First-principles data

Within r²SCAN, Cu6ZnGe (P-6m2, no. 187) is found to have a density of states at the Fermi level of 0.29 per eV per atom.

Within r2SCAN+U+rVV10 shifted to the HSE06 gap, NH4Fe(SO4)2·2H2O (P1, no. 1) is found to have an index of refraction at 589 nm along a principal axis tilted 37° from b of 1.62, an index of refraction at 589 nm along a principal axis tilted 53° from b of 1.69 and a refractive index at 589 nm in a direction 37° from the a axis of 1.72.